compound  space group  functional  largest on-site spin moment (sphere-integrated) [Bohr magnetons]
Na2Ni3Cl8  R-3m, No. 166  r2SCAN+U  1.69